{"formula": "CuGaO8S2", "sg": "C2/m", "case": "neutral O-site vacancy, in the oxygen-rich limit", "xc": "HSE", "formation energy [eV]": 2.9}
{"formula": "Pd3Pt2", "sg": "I4/mmm", "xc": "GGA-PBEsol", "density [g/cc]": 16.03, "DOS at EF [per eV per atom]": 2.05}
{"formula": "La2BiO2", "sg": "I4/mmm", "xc": "r²SCAN", "ΔHf [eV per atom]": -2.9}
{"formula": "tetragonal GeS2", "sg": "I-42d", "xc": "HSE", "calculated smallest valence-to-conduction band separation at the same k-point [eV]": 3.82}
{"formula": "Zr3GaC", "sg": "Cmcm", "case": "(001) surface", "xc": "RPA, on RPBE's structures", "ΔE_ads of CO at the RPA level [eV]": -2.51}
{"formula": "InPtSr(112) slab", "sg": "Pnma", "xc": "r²SCAN", "ΔE_ads of undissociated N2 at the r²SCAN level [eV]": -0.19}
{"formula": "Cd7Te8Zn", "sg": "F-43m", "case": "As on the Te site", "xc": "r2SCAN+rVV10, against HSE06's band edges", "acceptor level position above Ev [eV]": 0.15, "deepest defect level measured from the nearest band edge [eV]": 0.15, "defect emission peak energy [eV]": 1.39, "classical carrier capture barrier ΔEb [eV]": 7.90}
{"formula": "Th3P4-type La3Te4", "xc": "r²SCAN", "G [GPa]": 22, "E [GPa]": 58}
{"formula": "GeSnTe2", "sg": "Pm", "case": "Tl on the Ge site", "xc": "a hydrogen-like model (on r2SCAN+rVV10's band mass)", "remark": "a hydrogen-like estimate", "acceptor level position above Ev [eV]": 0.00, "deepest defect level measured from the nearest band edge [eV]": 0.00}
{"formula": "HfFeAl", "sg": "Amm2", "case": "(111) surface", "xc": "r²SCAN", "surface energy per unit area [J m-2]": 2.2}
{"formula": "Y3NiZn3Ge2", "sg": "P-62m", "xc": "r²SCAN", "magnetic moment [Bohr magnetons per atom]": 0.0}
{"formula": "CN3Ti4", "sg": "R-3m", "case": "neutral N-site vacancy", "xc": "r2SCAN with the RPA's correction", "RPA-corrected E_f(V_N) [eV]": 2.73}
{"formula": "AlCu2Sc", "sg": "Fm-3m", "xc": "r²SCAN", "density [g/cc]": 5.66, "formation energy with respect to competing phases [meV atom⁻¹]": -17, "atomisation energy per atom [eV per atom]": 4.29, "DOS at EF [per eV per atom]": 0.37}
{"formula": "Zr5Si3N", "sg": "P63/mcm", "case": "(0001) surface, slab: large", "xc": "r²SCAN", "E_ads(H) from r2SCAN [eV]": -1.04}
{"formula": "LuO32Ti7V16", "sg": "I-42m", "xc": "r2SCAN+U", "remark": "the magnetic order is undecided", "magnetic moment [Bohr magnetons per atom]": 0.0}
{"formula": "rhombohedral KNbO3", "case": "K-site vacancy", "xc": "r2SCAN, against HSE06's band edges", "donor transition level below the conduction band minimum [eV]": 2.95, "acceptor level position above Ev [eV]": 0.73, "deepest defect level measured from the nearest band edge [eV]": 0.73}